Simulation summary

formula, system, functional, remark, result
α-cristobalite SiO2(101) with 4.9 single Si-OH groups per nm², "reaction O-SiH(NMe2)2* + O3 → O-Si(NMe2)2(OOOH)* (oxidant's insertion; following O-H* + SiH(NMe2)3 → O-SiH(NMe2)2* + HNMe2; the grafted Si is bonded to one O of the surface), lateral cell area of 1.63 nm²", transition-state theory on HSE06-D3(BJ)//r2SCAN+rVV10, not checked against measurements; one determinant describes ozone poorly, log10 k_ads→TS (k in s⁻¹) at 300 °C 12.1
amorphous HfO2 surface with an OH density of 6.7 nm⁻², "etch step HF(g) → F (on 1 Hf) + H (on 1 O) (HF splitting its H-F bond, starting over Hf and O), A = 1.19 nm² per surface cell", transition-state theory on rev-vdW-DF2//r2SCAN+rVV10, not checked against measurements; one patch of a glass that a learned potential made, "log10 k_ads→TS (s⁻¹) at 25 °C, adsorbed state as reactant 8.5; log10 k_ads→TS (s⁻¹) at 250 °C, adsorbed state as reactant 10.1; log10 k_ads→TS (s⁻¹) at 600 °C, adsorbed state as reactant 11.0"
"2×1-reconstructed Si(001), otherwise H-terminated", "reaction Si3H8(g) → Si2H5* + SiH3* (dissociative adsorption) at the two atoms of one dimer (bare Ge and bare Ge), lateral cell area of 2.36 nm²", transition-state theory on HSE06-D3(BJ)//r2SCAN+rVV10, r2SCAN+rVV10 missed its lab check on barriers, log10 k_ads→TS (k in s⁻¹) at 800 °C 9.9; log10 k_ads→TS (k in s⁻¹) at 1000 °C 10.2
β-Si3N4(0001) with 6.0 NH2 and 6.0 NH per nm², "reaction N-H* + Si(nPr)(OMe)3 → N-Si(nPr)(OMe)2* + MeOH (first ligand exchange), 1.50 nm² cell", transition-state theory on ωB97M-V//r2SCAN+rVV10 with a CCSD(T) cluster correction, r2SCAN+rVV10 missed its lab check on barriers; a higher saddle may lie on the way, log10 k_ads→TS (k in s⁻¹) at 100 °C -3.8; log10 k_ads→TS (k in s⁻¹) at 200 °C -0.5; log10 k_ads→TS (k in s⁻¹) at 300 °C 1.7; log10 k_ads→TS (k in s⁻¹) at 400 °C 3.2
otherwise H-covered Si(001)-2×1 with its in-plane lattice constant strained by −3.0%, "reaction Cl* + H* → HCl(g) (recombinative desorption) at neighbouring atoms of two dimers in one row (Si-Cl and Si-H), lateral cell area of 2.22 nm²", transition-state theory on RPBE//r2SCAN+rVV10, "r2SCAN+rVV10 missed its lab check on barriers; a state with two lone dangling bonds may have a lower, spin-polarized form; the products lie above the transition state; the saddle may be that of another motion", log10 of the rate constant in s⁻¹ at 400 °C -6.4; log10 of the rate constant in s⁻¹ at 600 °C -1.6; log10 of the rate constant in s⁻¹ at 800 °C 1.5; log10 of the rate constant in s⁻¹ at 1000 °C 3.5
Cl-terminated Si(001)-(2×1) under +3.0% in-plane strain, "reaction C (second layer) + Si (top layer) → C (top layer) + Si (second layer) (direct exchange between the top two layers; the two bonded atoms swap places directly, with no adatom or vacancy to help), lateral cell area of 2.51 nm²", transition-state theory on HSE06-D3(BJ)//r2SCAN+rVV10, not checked against measurements, log10 of the rate constant in s⁻¹ at 400 °C -5.4; log10 of the rate constant in s⁻¹ at 600 °C -1.1; log10 of the rate constant in s⁻¹ at 800 °C 1.6; log10 of the rate constant in s⁻¹ at 1000 °C 3.4
H-covered AlN(0001)-2×2 with N adatoms, "reaction H* + H* → H2(g) (recombinative desorption) at an adatom and the nearest rest atom (N-H and Al-H), 1.00 nm² cell", transition-state theory on HSE06-D3(BJ)//r2SCAN+rVV10, r2SCAN+rVV10 missed its lab check on barriers, log₁₀(k/s⁻¹) for barrier crossing at 1100 °C 2.6; log₁₀(k/s⁻¹) for barrier crossing at 1350 °C 4.3; log₁₀(k/s⁻¹) for barrier crossing at 1600 °C 5.5
otherwise H-covered Ge(001)-2×1, "reaction SnH4(g) → SnH3* + H* (dissociative adsorption) at the two atoms of one dimer (bare Ge and bare Ge), 2.56 nm² cell", transition-state theory on HSE06-D3(BJ)//r2SCAN+rVV10, r2SCAN+rVV10 missed its lab check on barriers, log10 k_ads→TS (k in s⁻¹) at 300 °C 10.1; log10 k_ads→TS (k in s⁻¹) at 400 °C 10.4; log10 k_ads→TS (k in s⁻¹) at 500 °C 10.7
"otherwise clean Si(001)-2×1, with one Sb atom just under the site", "reaction H* + H* → H2(g) (recombinative desorption) at neighbouring atoms of two dimers in one row (Si-H and Si-H), 2.36 nm² cell", transition-state theory on rev-vdW-DF2//r2SCAN+rVV10, r2SCAN+rVV10 missed its lab check on barriers, log10 of the rate constant in s⁻¹ at 400 °C 0.1; log10 of the rate constant in s⁻¹ at 600 °C 3.3; log10 of the rate constant in s⁻¹ at 800 °C 5.4; log10 of the rate constant in s⁻¹ at 1000 °C 6.7
clean Si(001)-(2×1) with a top layer of As, "reaction Bi (adatom) + As (top layer) → Bi (top layer) + As (adatom) (an adatom's exchange into the top layer), lateral cell area of 2.36 nm²", transition-state theory on HSE06-D3(BJ)//r2SCAN+rVV10, not checked against measurements; its electronic state is in doubt, log10 of the rate constant in s⁻¹ at 400 °C 0.2; log10 of the rate constant in s⁻¹ at 600 °C 3.1; log10 of the rate constant in s⁻¹ at 800 °C 5.0; log10 of the rate constant in s⁻¹ at 1000 °C 6.3
hydroxylated alpha-Al2O3 (0001) surface with 15.3 bridging OH groups per square nanometre, "reaction O-H* + O-SiH2Cl* → (O)2SiH2* + HCl (later ligand exchange; following O-H* + SiH2Cl2 → O-SiH2Cl* + HCl; the grafted Si is bonded to one O of the surface), lateral cell area of 1.37 nm²", transition-state theory on HSE06-D3(BJ)//r2SCAN+rVV10, r2SCAN+rVV10 missed its lab check on barriers; the products lie above the transition state, log10 of the rate constant in s⁻¹ at 100 °C 6.3; log10 of the rate constant in s⁻¹ at 200 °C 7.5; log10 of the rate constant in s⁻¹ at 300 °C 8.3; log10 of the rate constant in s⁻¹ at 400 °C 8.9
clean GaN (10-10), "reaction In (adatom) + Ga (top layer) → In (top layer) + Ga (adatom) (an adatom's exchange into the top layer), lateral cell area of 1.32 nm²", transition-state theory on RPBE//r2SCAN+rVV10, not checked against measurements, log10 of the rate constant in s⁻¹ at 700 °C 2.8; log10 of the rate constant in s⁻¹ at 900 °C 4.5; log10 of the rate constant in s⁻¹ at 1100 °C 5.7
clean (111) surface of Ir, "reaction BCl3 → BCl2* + Cl* (dissociative adsorption), lateral cell area of 1.02 nm²", transition-state theory on rev-vdW-DF2//r2SCAN+rVV10, r2SCAN+rVV10 missed its lab check on barriers, log10 k_ads→TS (k in s⁻¹) at 100 °C 11.7; log10 k_ads→TS (k in s⁻¹) at 200 °C 12.0
H-covered Si(001)-2×1, "reaction H* + H* → H2(g) (recombinative desorption) at neighbouring atoms of two dimers in one row (Si-H and Sn-H), 2.36 nm² cell", transition-state theory on r2SCAN+rVV10, this method missed its lab check on barriers, log10 of the rate constant in s⁻¹ at 400 °C 1.4; log10 of the rate constant in s⁻¹ at 600 °C 4.2; log10 of the rate constant in s⁻¹ at 800 °C 6.0; log10 of the rate constant in s⁻¹ at 1000 °C 7.2
clean (111) surface of Rh, "reaction Cu(acac)2 → Cu(acac)* + acac* (dissociative adsorption), lateral cell area of 0.99 nm²", transition-state theory on r2SCAN+rVV10, this method missed its lab check on barriers; a higher saddle may lie on the way; crowded by its periodic images; r2SCAN+rVV10's magnetism here may be an artefact; the saddle covers only a later part of the step, log10 of the rate constant in s⁻¹ from the start of the path at 100 °C 5.2; log10 of the rate constant in s⁻¹ from the start of the path at 200 °C 6.8; log10 of the rate constant in s⁻¹ from the start of the path at 300 °C 7.9; log10 of the rate constant in s⁻¹ from the start of the path at 400 °C 8.6
otherwise H-terminated Ge(110), "reaction Br* + H* → HBr(g) (recombinative desorption) at two bonded surface atoms (Ge-Br and Sn-H), lateral cell area of 1.36 nm²", transition-state theory on rev-vdW-DF2//r2SCAN+rVV10, r2SCAN+rVV10 missed its lab check on barriers; the products lie above the transition state, log10 of the rate constant in s⁻¹ at 300 °C 1.2; log10 of the rate constant in s⁻¹ at 400 °C 2.9; log10 of the rate constant in s⁻¹ at 500 °C 4.2